Computed values

| Formula | Symmetry | Method | Result | expt. |
|---|---|---|---|---|
| Sn₂Ni | Fm-3m, #225 | r²SCAN | D_calc 8.17 g/cm³; energy relative to the most stable decomposition products 11 meV atom⁻¹; cohesive energy (E_coh) 3.85 eV/atom; DOS(EF) 0.37 per eV per atom | - |
| Na2Ti5B12 | R-3m | r2SCAN+rVV10 | D_calc 3.67 g/cm³; energy relative to the most stable decomposition products 56 meV atom⁻¹; cohesive energy (E_coh) 6.25 eV/atom; DOS(EF) 0.15 per eV per atom | - |
| TcV₂ | I4/mmm, #139 | r²SCAN | D_calc 8.25 g/cm³; energy relative to the most stable decomposition products -13 meV atom⁻¹; cohesive energy (E_coh) 5.59 eV/atom; DOS(EF) 0.43 per eV per atom | - |
| Al₃Ru₈Ge₄Si₃ | P4mm, #99 | r²SCAN | D_calc 8.48 g/cm³; cohesive energy (E_coh) 5.60 eV/atom; DOS(EF) 0.196 per eV per atom | - |
| SnIn₁₅MgK₁₅O₃₂ | Cm, #8 | r²SCAN | D_calc 5.30 g/cm³; energy relative to the most stable decomposition products 27 meV atom⁻¹; cohesive energy (E_coh) 4.07 eV/atom | - |
| Ag₃PSe₄ | Pmn2₁, #31 | r²SCAN | D_calc 5.71 g/cm³; energy relative to the most stable decomposition products 2 meV atom⁻¹; cohesive energy (E_coh) 2.92 eV/atom | - |
| V₆CN | P-1, #2 | r²SCAN | D_calc 6.00 g/cm³; energy relative to the most stable decomposition products 53 meV atom⁻¹; cohesive energy (E_coh) 5.64 eV/atom; DOS(EF) 0.57 per eV per atom | - |
| Mg₂Cs₂SiSe | Pmma, #51 | r2SCAN+rVV10 | D_calc 3.73 g/cm³; energy relative to the most stable decomposition products 94 meV atom⁻¹; cohesive energy (E_coh) 2.78 eV/atom | - |
| MgCs₄S₃ | P-1, #2 | r2SCAN+rVV10 | D_calc 3.66 g/cm³; energy relative to the most stable decomposition products 59 meV atom⁻¹; cohesive energy (E_coh) 3.16 eV/atom | - |
| In₁₅MnTe₇Se₁₆I | Cm, #8 | r2SCAN+rVV10 | D_calc 4.97 g/cm³; energy relative to the most stable decomposition products 24 meV atom⁻¹; cohesive energy (E_coh) 3.22 eV/atom | - |
| HgMgSeS | R3m, #160 | r²SCAN | D_calc 5.36 g/cm³; energy relative to the most stable decomposition products 78 meV atom⁻¹; cohesive energy (E_coh) 2.81 eV/atom | - |
| MoTh₂N₃ | Immm, #71 | r²SCAN | D_calc 10.96 g/cm³; energy relative to the most stable decomposition products 81 meV atom⁻¹; cohesive energy (E_coh) 6.74 eV/atom; DOS(EF) 0.35 per eV per atom | - |
| WFeSi | F-43m | r²SCAN | D_calc 10.64 g/cm³; energy relative to the most stable decomposition products 95 meV atom⁻¹; cohesive energy (E_coh) 5.94 eV/atom | - |
| ordered Hf₀.₈Ti₀.₂N | I4/m, #87 | r²SCAN | D_calc 12.27 g/cm³; energy relative to the most stable decomposition products 37 meV atom⁻¹; cohesive energy (E_coh) 7.29 eV/atom; DOS(EF) 0.30 per eV per atom | - |
| SnNa₃Ge₂P₃ | Cm, #8 | r²SCAN | D_calc 3.38 g/cm³; energy relative to the most stable decomposition products 33 meV atom⁻¹; cohesive energy (E_coh) 3.05 eV/atom | - |
| Pd₃AsS₅ | P2₁2₁2₁, #19 | r²SCAN | D_calc 5.51 g/cm³; energy relative to the most stable decomposition products 43 meV atom⁻¹; cohesive energy (E_coh) 3.65 eV/atom; DOS(EF) 0.23 per eV per atom | - |
| ThO₂ | P4₂/mnm, #136 | r2SCAN+rVV10 | D_calc 8.52 g/cm³; cohesive energy (E_coh) 8.01 eV/atom | ThO2 (Fm-3m): cohesive energy = 8.022 eV per atom (heats of formation); ThO2 (face-centered cubic, Fm-3m): density = 10 g/cm³ (298 K, x-ray) |
| Ir₄Ho₃Sr₂Si₁₀ | P4/mbm, #127 | r²SCAN | D_calc 8.14 g/cm³; DOS(EF) 0.377 per eV per atom | - |
| NbKTe₂ | P6₃/mmc, #194 | r2SCAN+rVV10 | D_calc 5.77 g/cm³; cohesive energy (E_coh) 3.97 eV/atom | - |
| Ta₃CsSe₃ | P6₃/m, #176 | r²SCAN | D_calc 7.72 g/cm³; energy relative to the most stable decomposition products 189 meV atom⁻¹; cohesive energy (E_coh) 5.32 eV/atom; DOS(EF) 0.04 per eV per atom | - |
| La2O(O2)2 | C2/c | r²SCAN | D_calc 5.95 g/cm³; cohesive energy (E_coh) 5.74 eV/atom | - |
| Hf₂Sc₅Pb₂N₆ | P6₃/mmc, #194 | r²SCAN | D_calc 8.10 g/cm³; energy relative to the most stable decomposition products 101 meV atom⁻¹; cohesive energy (E_coh) 6.18 eV/atom; DOS(EF) 0.27 per eV per atom | - |
| Pt5Au | Pmmn | r²SCAN | D_calc 20.73 g/cm³; energy relative to the most stable decomposition products 22 meV atom⁻¹; cohesive energy (E_coh) 5.28 eV/atom; DOS(EF) 1.46 per eV per atom | - |
| GdY2In3O9 | P63cm | r²SCAN | D_calc 6.45 g/cm³; energy relative to the most stable decomposition products 3 meV atom⁻¹; cohesive energy (E_coh) 5.84 eV/atom | - |
| ScCuS₂ | P3m1, #156 | r²SCAN | D_calc 3.96 g/cm³; cohesive energy (E_coh) 4.95 eV/atom | - |
| Fe2Al3 | C2/m | r²SCAN | D_calc 4.88 g/cm³; energy relative to the most stable decomposition products 60 meV atom⁻¹; cohesive energy (E_coh) 4.21 eV/atom; DOS(EF) 0.49 per eV per atom | - |
| Bi₂PbNi | Pnma, #62 | PBEsol | D_calc 11.15 g/cm³; energy relative to the most stable decomposition products -26 meV atom⁻¹; DOS(EF) 0.35 per eV per atom | - |
| defect chalcopyrite CdIn2Se4 | I-4 | r2SCAN+rVV10 | D_calc 5.45 g/cm³; energy relative to the most stable decomposition products -25 meV atom⁻¹; cohesive energy (E_coh) 3.19 eV/atom | density = 5.54 g/cm³ (β) |
| SnNi₂Te₂Se | P2₁, #4 | r²SCAN | D_calc 7.80 g/cm³; energy relative to the most stable decomposition products 65 meV atom⁻¹; cohesive energy (E_coh) 3.51 eV/atom; DOS(EF) 0.52 per eV per atom | - |
| Bi2O3 | Fd-3m | r²SCAN | D_calc 8.53 g/cm³; cohesive energy (E_coh) 3.83 eV/atom | Bi2O3 (P21/c): cohesive energy = 1735.6 kJ/mol (298.15 K, enthalpy of atomisation at 298 K); Bi2O3 (monoclinic, P21/c): density = 9200 kg/m³ |
| Ti5Sn2B8 | P-3m1 | r²SCAN | D_calc 5.66 g/cm³; energy relative to the most stable decomposition products 60 meV atom⁻¹; cohesive energy (E_coh) 6.18 eV/atom; DOS(EF) 0.20 per eV per atom | - |
| double perovskite IrSm₂NaO₆ | - | r²SCAN | D_calc 8.04 g/cm³; energy relative to the most stable decomposition products 4 meV atom⁻¹ | - |